Computed values

revTPSS gives hexagonal CoPdSi [P6_3/mmc] a density of electronic states g(E) within roughly 0.2 eV on either side of the Fermi level of 0.609 states/eV per atom.